Simulation summary

InS in R-3m, sheet, 2 layers
functional: LDA
hole conductivity effective mass (directional harmonic mean): 4.027 mₑ

Cr1 W2 in Cmcm, (001) slab, 8.7 Å thin film
functional: LDA
remark: doubtful: it includes the strain energy of another functional's geometry
surface energy γ: 3.57 J m-2

S3 Se3 Ti1 Zr2, Sn_{Zr} defect (next to 3 S and 3 Se) in a sheet, substitution level 1/6
functional: HISS
EA: 5.58 eV

F6 Ni2 Sr1 in C2/m
functional: HSE
calculated electronic band gap: 6.36 eV

Fr1 Lu1 S2, (11-20) film, with a thickness of about 8 Å, orientation given in the ordered crystal's own axes
functional: SG4
EA: 1.72 eV

TaW3Mo2 in P4/mmm
functional: HSE
calculated electronic band gap: 0.00 eV

Au1 Pt2 Sr4 in R-3m
functional: GGA-PBEsol
volume per atom: 28.0 Å3/atom

C1 F1 Fr1 O3 Pb1 in P-6m2, (11-20) slab, 8.1 Å thin film
functional: r2SCAN+rVV10
valence band maximum below the vacuum level: 5.72 eV

CaPt2Ga2 in I4/mmm, (100) surface, 8.2 Å film
functional: HSEsol
DOS near E_F (about ±0.2 eV): 0.338 states/eV per atom

Ge3 Ti5 in P6_3/mcm, Cu_{Ge} defect, substitution level 1/12
functional: HSE
DOS near E_F (about ±0.4 eV): 0.432 states/eV per atom

ordered LaIn0.75Ga0.25O3 in P-1
functional: GGA-PBEsol
effective mass of electrons: 0.50 mₑ

ferrosoferric oxide in I4_1/amd, Si_{Fe} defect (4-fold site), substitution level 1/12
functional: v2-sregTM
DOS near E_F (about ±0.4 eV): 0.553 states/eV per atom
spin polarization near the Fermi level: -68.10 %
net spin magnetic moment per cell: 50 μ_B
largest single-site spin moment (m_max): 3.983 μ_B

O8 Si1 Sn6 in F-43m, Mn_{Sn} defect, 8.33% Mn doping
functional: GGA-PBEsol
calculated largest spacing between adjacent energy levels near the Fermi level: 1.064 eV
calculated energy separation between the highest filled and lowest empty states: 1.064 eV

Pb4S3Se in P21/m, (010) surface, 6.3 Å film
functional: GGA-PBEsol
valence band maximum below the vacuum level: 4.51 eV

S6 Se4 Sn4 Zr1 in P3m1, N_{S} defect (site 4 of 6), substitution level 1/18
functional: revPBE0
calculated largest spacing between adjacent energy levels near the Fermi level: 1.947 eV
calculated energy separation between the highest filled and lowest empty states: 1.947 eV
net spin magnetic moment per cell: 1 μ_B
largest single-site spin moment (m_max): 0.802 μ_B

Al2 As4 Ga5 Sb3 in P1, Sb_{Ga}^0 defect (site 5 of 5), 42-atom simulation cell, with respect to the elemental phases
functional: HSE
remark: doubtful: it includes the strain energy of another functional's geometry
formation energy E_f: 2.27 eV